Crystal & Space group & Functional & Density of states within about 0.2 eV of the Fermi level [states/eV per atom] \\
\hline
SnNb$_{4}$Ge$_{5}$ & #160 & AM05 & 0.838 \\